DFT results

r²SCAN linear response, mean field predicts that monoclinic CsIr(PO4)2 [C2/m, No. 12] has a mean-field Néel temperature by linear response of 174 K.
r²SCAN linear response, mean field gives tetragonal Na2V2As2O [I4/mmm, No. 139] a mean-field Néel temperature by linear response of 1071 K.
r²SCAN linear response, mean field predicts that La2GaMoO6 [P21/c] (transition: Néel) has a mean-field Néel temperature by linear response of 686 K.
PBE+U linear response, mean field gives monoclinic BaMnFeOSe2 [P21/m, No. 11] (transition: Néel) a mean-field Néel temperature by linear response of 534 K.
PBE+U linear response, mean field gives tetragonal potassium cobalt palladium fluoride K2CoPdF6 [P4/m, No. 83] (transition: Néel) a mean-field Néel temperature by linear response of 526 K.
PBE+U linear response, mean field predicts that SrLaCuCoO5 [Pmm2] (transition: Néel) has a mean-field Néel temperature by linear response of 881 K.
r²SCAN linear response, mean field predicts that tetragonal Sr3Fe2O4Cl2 [I4/mmm, No. 139] has a mean-field Néel temperature by linear response of 691 K.
r²SCAN linear response, mean field gives tetragonal Sr2VH2O2 [I4/mmm, No. 139] a mean-field Néel temperature by linear response of 629 K.
r²SCAN linear response gives monoclinic nickel phosphorus triselenide [C2/m, No. 12] a mean-field Néel temperature by linear response of 247 K.
r²SCAN linear response predicts that CuCo2FeS4 [C2] (transition: Néel) has a mean-field Néel temperature by linear response of 882 K, a Curie-Weiss temperature by linear response of -948 K, a magnon bandwidth by linear response of 144 meV and a magnon speed by linear response of 36.4 km/s.
r²SCAN linear response, mean field predicts that SrNi2F6 [Fm-3m] has a mean-field Néel temperature by linear response of 459 K.
PBE+U linear response, mean field predicts that Tl2NiPdF6 [P4/mmm] (transition: Néel) has a mean-field Néel temperature by linear response of 717 K.